Calculated properties

compound; space group; method; result
F₉K₃NiZn₂; P-3m1; r2SCAN+U; "nearest neighbours (Ni–F) 2.01 Å; nearest neighbours (Zn–F) 2.02 Å; nearest neighbours (K–F) 2.85 Å"
BiNaP₂S₆; P1; r²SCAN; "nearest neighbours (P–S) 2.00 Å; nearest neighbours (Bi–S) 2.77 Å; nearest neighbours (Na–S) 2.87 Å"
NbSiY; P4/nmm; r²SCAN; "nearest neighbours (Nb–Si) 2.72 Å; nearest neighbours (Y–Si) 2.97 Å"
K2PbThTe4; P2/m; r2SCAN+rVV10; "nearest neighbours (Th–Te) 3.11 Å; nearest neighbours (Pb–Te) 3.25 Å; nearest neighbours (K–Te) 3.45 Å"
MoO₆TiV₂; R3; r2SCAN+U; "nearest neighbours (Ti–O) 1.92 Å; nearest neighbours (V–O) 1.97 Å; nearest neighbours (Mo–O) 2.10 Å"
Ba₂GePd₄Sb₃; P-4m2; r²SCAN; "nearest neighbours (Pd–Ge) 2.67 Å; nearest neighbours (Pd–Sb) 2.67 Å; nearest neighbours (Ba–Ge) 3.55 Å"
hilgardite-type B₅BrO₉Pb₂; -; r²SCAN; "nearest neighbours (B–O) 1.35 Å; nearest neighbours (Pb–O) 2.49 Å; nearest neighbours (Pb–Br) 3.03 Å"
CuHf₃Pd₁₂; P4/mmm; r²SCAN; "nearest neighbours (Hf–Pd) 2.74 Å; nearest neighbours (Pd–Cu) 2.76 Å; nearest neighbours (Pd–Pd) 2.76 Å"
Cr₄O₂₄P₆Zn₃; P-1; r2SCAN+U; "nearest neighbours (P–O) 1.49 Å; nearest neighbours (Cr–O) 1.89 Å; nearest neighbours (Zn–O) 1.95 Å"
CoO₃Sr; C2/c; r2SCAN+U; "nearest neighbours (Co–O) 1.83 Å; nearest neighbours (Sr–O) 2.58 Å"
BaPdSe₃Y; Pnma; r2SCAN+rVV10; "nearest neighbours (Pd–Se) 2.48 Å; nearest neighbours (Y–Se) 2.83 Å; nearest neighbours (Ba–Se) 3.23 Å"
Ge₃La₂Pd; Imm2; r²SCAN; "nearest neighbours (Pd–Ge) 2.46 Å; nearest neighbours (Ge–Ge) 2.48 Å; nearest neighbours (La–Ge) 3.22 Å; nearest neighbours (La–Pd) 3.26 Å"
Sc5CS4; I4/m; r²SCAN; "nearest neighbours (Sc–C) 2.27 Å; nearest neighbours (Sc–S) 2.57 Å"
Hf2CuAg3; P4mm; r²SCAN; "nearest neighbours (Hf–Ag) 2.75 Å; nearest neighbours (Cu–Ag) 2.78 Å; nearest neighbours (Ag–Ag) 2.82 Å"
scheelite-type O₄RbRe; -; r²SCAN; "nearest neighbours (Re–O) 1.73 Å; nearest neighbours (Rb–O) 2.91 Å"
NH4ScF4; Pnma; r2SCAN+rVV10; "nearest neighbours (N–H) 1.02 Å; nearest neighbours (H–F) 1.76 Å; nearest neighbours (Sc–F) 1.99 Å"